DFT results

Formula & Space group & System & Method & Remark & Result & expt. \\
\hline
3C-GaP & - & interstitial magnesium atom, q = +2, defect density 1×10²⁰ cm⁻³, without phonon-carrier scattering & r²SCAN + T-matrix and Boltzmann transport & this method missed its lab check on dopants that give free carriers; the defect's scattering is probably a little low & mean phonon-defect scattering rate at 0.5 THz (force-constant perturbation only) 0.0024 ns⁻¹; mean phonon-defect scattering rate at 1 THz (force-constant perturbation only) 0.053 ns⁻¹; mean phonon-defect scattering rate at 1.5 THz (force-constant perturbation only) 0.43 ns⁻¹; mean phonon-defect scattering rate at 2 THz (force-constant perturbation only) 2.7 ns⁻¹; mean phonon-defect scattering rate at 3 THz (force-constant perturbation only) 58 ns⁻¹ & - \\
amorphous In-Ga-Zn-O (In:Ga:Zn = 1:1:2) & - & Ga atom (bonded to 5 O; to 4 O without the defect; 2.51 Å from the defect) at interstitial H (charge -1; as a hydroxyl; nearest metals Ga at 2.5 Å, In at 2.7 Å, Ga at 2.8 Å, In at 3.0 Å and Zn at 3.1 Å) & DFT (r2SCAN) & not checked against measurements; a learned potential made the glass; the structure isn't a minimum in HSE06; metals trap two of the electrons, and in HSE06 such forms are almost never as stable as charge +1; includes a lasting rearrangement of the glass; without the cell's charged background, about 0.2 eV higher per unit of positive charge; with the core hole its sign may differ & initial-state ΔBE(Ga 1s) vs. the Ga mean in the defect-free film 0.59 eV; initial-state Ga 1s core-level shift (CLS) from the same atom's binding energy in the pristine structure 0.43 eV & - \\
surface reaction CHC* + O* ⟶ C2* + OH* on the Ru(10$\bar{1}$1) slab & - & - & rev-vdW-DF2 & this method missed its lab check & E$_a$ relative to separately adsorbed reactants 1.59 eV & - \\
Σ9 (111)/(-1-15)[1-10] asymmetric tilt grain boundary in rock-salt TaC & - & - & DFT (r2SCAN) & not checked against measurements & work of separation relative to the crystal's relaxed free surfaces 4.71 J/m²; single-crystal cleavage work parallel to the boundary planes 6.76 J/m² & - \\
gaseous CrOCl & - & name: chlorooxochromium & ωB97X-D3(BJ) & - & Hirshfeld partial charge on chromium 0.65 e; Hirshfeld partial charge on oxygen -0.37 e; Hirshfeld partial charge on chlorine -0.28 e; spin population (Hirshfeld) of the chromium atom 3.17; spin population (Hirshfeld) of the oxygen atom -0.20; spin population (Hirshfeld) of the chlorine atom 0.03 & - \\
the aqueous cleavage of the Y-O bond of Y(OH)F(H2O)-OY(OH)2(H2O) (a cluster model of Y2O3) by HF & - & 3 further explicit waters, etchant at 1 mol/L, a path on which the metal first binds the new group & B3LYP-D4/C-PCM & this method missed its lab check; another path, with a much lower barrier, may be taken instead; the metal has fewer neighbors than in many solids, so may react far more easily than its film; the metal may hold too few waters; ωB97M-V's barriers on metals are below measured ones; forms with a further bridge, which can be much lower, were left out & Gibbs free energy increase at 25 °C between the two points that define the ωB97M-V barrier 35.0 kJ/mol & - \\
amorphous In-Ga-Zn-O (In:Ga:Zn = 2:1:1) & - & Zn atom (neighbours O at 1.93, 1.94, 1.95 and 1.99 Å; nearest metal Zn at 2.73 Å), no defects, quench #1 & DFT (r2SCAN) & not checked against measurements; a learned potential made the glass & initial-state ΔBE(Zn 1s) vs. the Zn mean in the defect-free film -0.35 eV & - \\
amorphous In-Ga-Zn oxide (In:Ga:Zn = 2:2:1) & - & In atom (neighbours O at 2.13, 2.14, 2.16, 2.22 and 2.25 Å; H at 1.87 Å; nearest metal Ga at 3.07 Å; 1.87 Å from the defect) at interstitial H (charge -1; as H on metal; nearest metals In at 1.9 Å, In at 2.0 Å, In at 2.8 Å, In at 3.1 Å and In at 3.4 Å) & HSE06 on r²SCAN geometries & such values missed their lab check, which had only other elements; a learned potential made the glass; usually not the lowest form at this charge; the sign means little, as η is near 1 & ¹¹⁵In C_Q 126 MHz; EFG tensor asymmetry 0.96 & - \\
polar orthorhombic (Pca21) HfO2 with La on 6.25% of the cation sites, Gd on 6.25% of the cation sites and compensating vacancies on 3.12% of the O sites & - & stress-free, one quasi-random Hf28La2Gd2O62 cell, uniform polarization reversal with the polar and spacer layers swapping roles & r²SCAN+rVV10 & not checked against measurements; includes an atom's hop to another site & barrier height for polarization switching 64.5 meV per formula unit; reaction energy of polarization switching, E$_{final}$ − E$_{initial}$, without dopant rearrangement 40.6 meV per formula unit; P$_s$ along c (ΔP/2) 44.0 μC/cm² & - \\
B substituting for one Si atom at a depth of 4.5 Å in Mo/Si-terminated tetragonal MoSi$_2$(110) & - & - & RPBE on rescaled rev-vdW-DF2 geometries & the same calculation in rev-vdW-DF2 missed its lab check on pure metals & E$_{form}$(B_Si) with respect to BH$_3$(g) − 3/2 H$_2$(g) and solid Si 0.84 eV & - \\
α-quartz SiO2 & P3221 & As on Si's site next to P on Si's site, charge +1, spin 1/2, about C1 symmetry, nucleus: O with 1 P at 1.52 Å and 1 As at 2.01 Å, 2.01 Å from the atom with the most spin & DD-PBE0 on HSE06 geometries & this charge is never the stable one & a$_{iso}$(¹⁷O) -178 MHz; ¹⁷O anisotropic hfi parameter (A∥ − a)/2 -38.0 MHz; ¹⁷O quadrupole coupling constant -6.25 MHz; local spin population from Voronoi analysis 0.224 electrons & - \\
CH$_3$CHCH(ads) → CH$_3$CCH(ads) + H(ads) on Si-terminated TaSi$_2$(10$\bar{1}$2) & - & - & rev-vdW-DF2 & - & C-H bond length in the transition state (breaking bond) 1.43 angstrom; absolute value of the transition-state imaginary frequency, frozen slab 616 cm-1; Bader charge on the adsorbate in the transition state (net) -1.72 e; ΔE$_{ZPE}$‡ for the forward reaction -0.15 eV & - \\
SiClOC(CH3)(CHC(CH3)(O)) adsorbed on Si-terminated MnP-type RhSi(011) (axes b < a < c) & - & - & optB88-vdW//rev-vdW-DF2 & the same calculation in rev-vdW-DF2 missed its lab check & formation energy, gas references CH$_4$, H$_2$O, SiH$_4$, HCl and H$_2$ 0.95 eV & - \\
gas-phase dissociative ionization e⁻ + ZnCl(OiPr) → ZnCl⁺ + OiPr + 2 e⁻ & - & - & PBE0-D3(BJ)//ωB97X-D3(BJ) & not checked against measurements & E$_{th}$ (thermochemical, 0 K) 12.38 eV & - \\
a free-standing (011) film of 8 cation layers cut from polar orthorhombic (Pca21) ZrO2 & - & polar axis c, with 1 × (O replaced by 2 Cl) on each face per 38 Å² cell, faces named by its polarization as cut & r²SCAN+rVV10 & not checked against measurements; the film left that phase as it relaxed, and what it became depends on the search & effective CN in cation plane 7, counted from the surface toward which the polarization points 6.8; effective CN in cation plane 8, counted from the surface toward which the polarization points 5.8 & - \\
AlF$_3$ (amorphous) & - & reaction Al* + 3 F* + C2H6(g) → Al vacancy + AlF2(C2H5)(g) + HF(g) at a top Al atom (originally bonded to 5 F), 1.39 nm² slab cell & HSE06-D3(BJ)//r²SCAN+rVV10 & r2SCAN+rVV10 missed its lab check on which materials etch; one site of one small amorphous model & overall ΔE per removed atom 5.66 eV & - \\
gaseous GaCl(OH) & - & name: chloro(hydroxo)gallium & binary-encounter-Bethe (BEB) theory on Hartree-Fock orbitals with an ωB97M-V threshold & not checked against measurements & total EI cross section (70 eV) 7.63 Å²; total EI cross section (100 eV) 7.54 Å²; total EI cross section (200 eV) 6.22 Å²; total EI cross section (500 eV) 3.88 Å²; total EI cross section (1000 eV) 2.45 Å² & - \\
Si(111) terminated with one F per outermost Si atom & - & etch step F(g) → F (on the site's own Si), with none of the surface's bonds parted (the first reaction of F• near the Si-Si back bond of (*Si)3SiF), 1.15 nm² slab cell & r²SCAN+rVV10 & not checked against measurements; its electronic state is in doubt & energy of the product relative to the separated reactants -3.56 eV & - \\
Hf$_{0.5}$Zr$_{0.5}$O$_2$ with the monoclinic P21/c structure and dual cation substitution by Al (6.25%) and Ta (6.25%) & - & Hf$_{14}$Zr$_{14}$Al$_2$Ta$_2$O$_{64}$ SQS supercell, one configuration, matched to the polar phase's (001) plane at +2% biaxial strain, own lowest-energy orientation & DFT (PBEsol) & not checked against measurements & smallest of the three pseudocubic lattice parameters 5.090 angstrom; intermediate edge length of the pseudocubic cell 5.096 angstrom; largest pseudocubic lattice parameter 5.348 angstrom & - \\
4H-SiC & - & pair made of an interstitial hydrogen atom and substitutional oxygen on the carbon site, 4H polytype, charge +1, on the C site with 4 Si at 1.88 to 1.90 Å, atom: O with 3 Si at 1.76 to 1.97 Å, part of the defect & r²SCAN ΔSCF & such values missed their lab check & O 1s BE shift referenced to the oxygen-on-carbon defect with charge +2 -1.32 eV; O 1s initial-state CLS vs. O_C (q = +2) -1.86 eV; core-hole screening contribution to the O 1s binding-energy shift with respect to substitutional O_C with charge +2 0.54 eV & - \\
amorphous oxide of Ga and Zn in the atomic ratio 1:2 & - & O atom (bonded to 1 Ga and 3 Zn; 2.76 Å from the defect) at an O vacancy holding one H (charge -1; as H on metal; the missing O was bonded to 2 Ga and 1 Zn; nearest metals Zn at 1.6 Å, Ga at 1.8 Å, Zn at 3.0 Å, Ga at 3.2 Å and Zn at 3.3 Å) & DFT (r2SCAN) & not checked against measurements; a learned potential made the glass; metals trap two of the electrons, and in HSE06 such forms are almost never as stable as charge +1; without the cell's charged background, about 0.2 eV higher per unit of positive charge; with the core hole its sign may differ & initial-state ΔBE(O 1s) vs. the O mean in the defect-free film 0.50 eV; initial-state O 1s core-level shift (CLS) from the same atom's binding energy in the pristine structure 0.17 eV & - \\
shorted metal-ferroelectric-metal structure of Pca2_1 HfO$_2$(001) with Cu(111) as top and bottom electrodes & - & 8 cation monolayers, single-domain state, abrupt contacts to face-centred cubic Cu strained onto the film, P defined relative to centrosymmetric cubic fluorite & PBEsol on r²SCAN+rVV10 geometries & the same calculation in HSE06 missed its lab check; the electrode is strained by up to 5.3% & electron Schottky barrier height with polarization pointing away from the interface 2.23 eV; E$_C$ − E$_F$ at the interface that the polarisation points towards 2.46 eV; hole barrier Φ$_h$ at the interface with negative bound polarization charge 2.18 eV; hole barrier height for polarization directed toward the interface 1.96 eV & - \\
InPdLi$_2$ & No. 216 & - & PBEsol + Boltzmann transport & the same calculation in r2SCAN missed its lab check & resistivity due to electron-phonon scattering at 295 K 8.05 uOhm cm; resistivity due to electron-phonon scattering at 373 K 10.4 uOhm cm; resistivity due to electron-phonon scattering at 673 K 19.2 uOhm cm & - \\
amorphous In-Ga-Zn-O (In:Ga:Zn = 5:1:3) & - & 96 O atoms, no defects, quench #1 & DFT (r2SCAN) & not checked against measurements; a learned potential made the glass & mean initial-state O 1s core-level shift (CLS) of the 23 sites with 3 In and 1 Zn nearest neighbours, relative to the mean binding energy of all O sites 0.01 eV; average initial-state O 1s binding energy shift of the 11 atoms coordinated by 4 In, relative to the average over all O atoms -0.08 eV; site-averaged initial-state O 1s core-electron binding energy (CEBE) shift in the 1 In + 1 Ga + 1 Zn coordination environment (5 sites, zero at the mean of all O) -0.06 eV; site-averaged initial-state O 1s core-electron binding energy (CEBE) shift in the 1 In + 1 Ga + 2 Zn coordination environment (5 sites, zero at the mean of all O) 0.03 eV; mean initial-state O 1s core-level shift (CLS) of the 4 sites with 1 In and 3 Zn nearest neighbours, relative to the mean binding energy of all O sites 0.01 eV & - \\
wurtzite GaN & P63mc & interstitial Ti, charge +1, spin 3/2, about C3v symmetry, nucleus: Ga with 4 N at 1.95 to 1.96 Å, 3.8 Å from the atom with the most spin, mean of 3 alike & hybrid DFT (HSE06) & the ground state is unsure; the isotropic part lacks core polarization & ⁶⁹Ga A-tensor eigenvalue of least magnitude 17.1 MHz; gallium-69 hyperfine parameter along the principal axis of second-strongest coupling 17.4 MHz; gallium-69 hyperfine parameter along the principal axis of strongest coupling 19.3 MHz & - \\
CH$_2$CH(CH$_2$)O* → CH$_2$CH(CH)O* + H* on Ir(211) & - & - & optB88-vdW//rev-vdW-DF2 & the same calculation in rev-vdW-DF2 missed its lab check & E$_a$ from the adsorbed reactant 0.95 eV & - \\
amorphous In-Ga-Zn-O (In:Ga:Zn = 1:2:1) & - & O atom (neighbours Ga at 1.89 Å (which has 4 O), Ga at 1.91 Å (5 O), Zn at 2.14 Å (4 O), In at 2.29 Å (6 O)), no defects, quench #3 & r²SCAN ΔSCF & not checked against measurements; a learned potential made the glass & core-electron binding energy shift ΔCEBE of O 1s from the O mean in the defect-free film 0.62 eV & - \\
B–O bond cleavage in adsorbed BO, leaving B* and O*, on NbSi$_2$(10$\bar{1}$2) with Si termination & - & - & harmonic transition-state theory on rev-vdW-DF2 & this method missed its lab check on barriers; the surface itself rearranges & log10 of the reverse reaction rate per site in s⁻¹ at unit coverages and 300 °C 1.2 & - \\
Al & No. 225 & (557) surface, miscut from (111), without reconstruction & RPBE on rescaled PBEsol geometries & not checked against measurements & surface formation energy 0.82 J/m² & Al (Fm-3m): mean surface energy = 0.98 J/m² \\
CuAu-I ordered InGaAs2 & P-4m2 & vacancy of Ga next to interstitial H, In and Ga in alternate (001) planes (the real alloy is mostly random), charge -2, atom: Ga with 4 As at 2.42 to 2.52 Å, 4.1 Å from the defect & r²SCAN ΔSCF & such values missed their lab check, which had only other elements; one k-point can split like atoms by about 0.3 eV & Ga 2p core-level binding energy shift from the defect-free crystal -0.60 eV; initial-state component of the gallium 2p XPS chemical shift, referenced to the defect-free host -0.59 eV; screening contribution to the Ga 2p binding-energy shift with respect to the pristine crystal -0.01 eV & - \\
stack of α-In2Se3-type Ga2Se3 (fourfold side down), α-In2Se3-type Ga2Se3 (fourfold side up) and α-In2Se3-type Ga2Se3 (fourfold side up) (bottom to top) in AbBcA BaCcB CbAaC stacking & - & registry given bottom first, anions in caps & optB86b-vdW & not checked against measurements & lattice constant (fixed at the monolayer value) 3.800 angstrom & - \\
an isolated pair of neutral Re and Bi atoms & - & lowest electronic state found, relative to the separate atoms & scalar-relativistic Hartree-Fock & not checked against measurements & V(r = 0.45 Å) 8153.6 eV; V(r = 0.5 Å) 5652.3 eV; V(r = 0.6 Å) 2940.5 eV; V(r = 0.7 Å) 1650.7 eV; V(r = 0.8 Å) 970.0 eV; V(r = 0.9 Å) 592.2 eV & - \\